AlHfNbO6 [P21/c] was studied in r2SCAN, where its magnetic moment equals 0.00 μB per atom.
Sc₄NbN₅ [I4/m, no. 87] was studied in r2SCAN, where its contrast of the reflectance between polarisations at 555 nm equals 1 points.